Compound  Space group  System  Method  Formation energy per atom [eV per atom]  observed
half-Heusler LuPtBi  -  -  DFT (r2SCAN)  -1.1  -
As8 O32 Pb1 Sr3 Zr4  C2  -  DFT (PBEsol)  -2.1  -
Ag2GeS3  P212121  -  r2SCAN+rVV10  -0.3  Ag2GeS3 (Cmc21): formation enthalpy -198 kJ/mol (298 K, EMF)
Al2 Cd1 Pt1  Cmcm  -  DFT (r2SCAN)  -0.6  -
Ba1 Bi1 Ca1 Nd1 O6  P-1  -  DFT (r2SCAN)  -2.6  -
Bi31 Mn1 O32 Se16  P4mm  -  DFT (r2SCAN)  -1.1  -
Ag1 Ge1 In1 S4  I-4  -  r2SCAN+rVV10  -0.5  -
cadmium titanium oxide (CdTiO3)  Pna2_1  -  r2SCAN+rVV10  -2.6  CdTiO3 (phase not stated): formation enthalpy -1231.8 kJ/mol (298 K)
Ga1 N1 Zr2  P6_3/mmc  -  DFT (r2SCAN)  -1.3  -
Li2SrZn  R3m  -  rev-vdW-DF2  -0.1  -
Ca3CoC4  C2/m  -  DFT (r2SCAN)  -0.1  -
1H-CaAlSi  -  no spin  DFT (r2SCAN)  -0.4  -
Gd1 O9 Ta3  C2/c  -  r2SCAN+rVV10  -3.0  -
Ni4Al3Si  R3  -  DFT (r2SCAN)  -0.6  -
B1 neodymium monoantimonide  -  -  DFT (r2SCAN)  -1.4  formation enthalpy -58.8 kcal/mol, or -1.27 eV/atom (NaCl type)
Ge1 O4 Sn1  Cmmm  -  rev-vdW-DF2  -1.7  -
In1 Pr2 Te1  Cmcm  -  r2SCAN+rVV10  -1.2  -
Ca1 O3 Sb1  P2_1/c  -  DFT (r2SCAN)  -2.2  -
Al2 Fe3 Nb1  C2/m  -  DFT (r2SCAN)  -0.2  -
inverse perovskite Ba3SiO  -  -  DFT (r2SCAN)  -1.4  -
Al15 Mg8 O32 Pd1  R-3m  -  DFT (r2SCAN)  -3.1  -
Al5 Mg3 Sr4  P6_3/mmc  -  r2SCAN+rVV10  -0.2  -
Ag16 Al7 Ga8 In1 Te32  I-4  -  r2SCAN+rVV10  -0.3  -
monocalcium silicate-walstromite  -  -  DFT (r2SCAN)  -3.3  formation enthalpy -378.6 kcal/mol (β (wollastonite), 298 K)